Calculated properties

r2SCAN+rVV10//rev-vdW-DF2 predicts that the reaction CH2CCHCC* → CHCCHCC* + H* on Al/Rh-terminated RhAl(110) (remark: the same calculation in rev-vdW-DF2 missed its lab check) has an activation barrier relative to the adsorbed reactant of 0.48 eV.

RPBE//rev-vdW-DF2 predicts that the reaction HCOOH* → COOH* + H* on Mo(110) precovered with 10.7 O per nm² (1.12 nm² cell) (remark: the layer rearranges into a lower form than its reference; the layer has a lower arrangement that the search missed; the barrier may be far too high, as the path may not begin at the reactant's lowest pose; counts from the reactant's rearranged layer; the top may be too high, as its layer is in a higher form than the reactant's) has an activation barrier relative to the adsorbed reactant of 0.79 eV and an activation barrier for the back reaction starting from separately adsorbed products of 1.40 eV.

rev-vdW-DF2 predicts that the reaction Ru(cyclo[C(CHCH3)CHCHCHCH])(dmpd)* → Ru(dmpd)* + cyclo[C(CHCH3)CHCHCHCH]* on Ru(0001) (dmpd: 2,4-dimethylpentadienyl) (remark: this method missed its lab check; the barrier may be far too high, as the path may not begin at the reactant's lowest pose) has an activation barrier relative to the adsorbed reactant of 0.76 eV.

RPBE//rev-vdW-DF2 gives the conversion of Ta(NH)Cl* to Ta(HCl)N* on N-terminated ε-TaN(10-11) (remark: only an estimate, as no saddle converged) an activation barrier relative to the adsorbed reactant of 2.79 eV.

optB88-vdW//rev-vdW-DF2 gives the reaction Ti(N(CH3)2)3(Cp)* → Ti(cyclo[CCHCHCHCH])(N(CH3)2)3* + H* on N/Ti-terminated TiN(100) (remark: the same calculation in rev-vdW-DF2 missed its lab check) an activation barrier relative to the adsorbed reactant of 0.78 eV and an apparent activation energy relative to the gas-phase reactant of -0.36 eV.

RPBE//rev-vdW-DF2 gives the reaction SiCl2I2* → SiClI2* + Cl* on Si-terminated NiSi2(111) (remark: a lower path, on which other bonds change too, may exist; the reactant is unbound in this method, so this means little) an activation barrier relative to the adsorbed reactant of 0.93 eV.

optB88-vdW//rev-vdW-DF2 gives the reaction Ta(CH3CH(CH2)CH3)Cl4* → TaCl4* + CH3CH(CH2)CH3* on Al-terminated Al3Ta(110) (remark: the same calculation in rev-vdW-DF2 missed its lab check) an activation barrier relative to the adsorbed reactant of 0.46 eV.

rev-vdW-DF2 gives the surface reaction CH<sub>3</sub>OH(a) → CH<sub>3</sub>(a) + OH(a) over Si-terminated IrSi(011) (axes b < a < c) (remark: this method missed its lab check) an activation barrier relative to the adsorbed reactant of 1.11 eV and an apparent activation energy relative to the gas-phase reactant of 0.13 eV.

r2SCAN+rVV10//rev-vdW-DF2 gives the reaction Si2H6* → 2 SiH3* on Si-terminated tetragonal MoSi2(112) precovered with 12.1 O per nm² (simulation cell of 1.24 nm² in the surface plane) (remark: the same calculation in rev-vdW-DF2 missed its lab check on clean surfaces' barriers; the surface itself rearranges; the layer has a lower arrangement that the search missed; the layer rearranges into a lower form than its reference; may include a further rebuilding of the surface; only an estimate, as no saddle converged) an activation barrier relative to the adsorbed reactant of 2.18 eV and an activation barrier for the back reaction starting from separately adsorbed products of 2.43 eV.

rev-vdW-DF2 gives loss of one I atom from adsorbed CH<sub>3</sub>I to the surface, forming CH<sub>3</sub>* and I*, on Al-terminated Al<sub>3</sub>Ti(110) (remark: this method missed its lab check) an activation barrier relative to the adsorbed reactant of 0.53 eV and an apparent activation energy relative to the gas-phase reactant of 0.09 eV.

r2SCAN+rVV10//rev-vdW-DF2 predicts that AlH<sub>2</sub>* dissociation to AlH* + H* on the NiAl(110) surface exposing both Al and Ni (remark: the same calculation in rev-vdW-DF2 missed its lab check) has an activation barrier relative to the adsorbed reactant of 0.09 eV.

RPBE//rev-vdW-DF2 gives decomposition of adsorbed Ir(C<sub>2</sub>H<sub>4</sub>)<sub>2</sub> to adsorbed Ir(C<sub>2</sub>H<sub>4</sub>) and adsorbed C<sub>2</sub>H<sub>4</sub> on the Ir(111) surface an activation barrier relative to the adsorbed reactant of 0.32 eV.

optB88-vdW//rev-vdW-DF2 predicts that NH<sub>3</sub>* → NH<sub>2</sub>* + H* on acac-precovered Rh(111) (1.9 acac/nm²) (1.57 nm² cell, acac: acetylacetonate) (remark: the same calculation in rev-vdW-DF2 missed its lab check on clean surfaces' barriers) has an activation barrier relative to the adsorbed reactant of 1.55 eV and an activation barrier for the back reaction starting from separately adsorbed products of 1.16 eV.

optB88-vdW//rev-vdW-DF2 gives the reaction SiOC(CH3)(CHC(CH3)(O))* → acac* + Si* on Si-terminated PtSi(011) (axes b < a < c) (acac: acetylacetonate) (remark: the same calculation in rev-vdW-DF2 missed its lab check; the barrier may be too low, as DFT didn't follow the whole path; a much lower path may exist) an activation barrier relative to the adsorbed reactant of 1.39 eV.

r2SCAN+rVV10//rev-vdW-DF2 predicts that dissociation of adsorbed AlH<sub>2</sub>I into AlH<sub>2</sub>* and I* on Al-terminated θ-CuAl<sub>2</sub>(001) (remark: the same calculation in rev-vdW-DF2 missed its lab check) has an activation barrier relative to the adsorbed reactant of 0.18 eV and an apparent activation energy relative to the gas-phase reactant of -1.95 eV.

r2SCAN+rVV10//rev-vdW-DF2 predicts that the transfer of one oxygen atom from adsorbed MoO(NH)(OH)Cl to the Mo/N-terminated β-Mo<sub>2</sub>N(001) surface to leave adsorbed Mo(NH)(OH)Cl (remark: the same calculation in rev-vdW-DF2 missed its lab check; the program warned about an electronic state) has an activation barrier relative to the adsorbed reactant of 1.69 eV.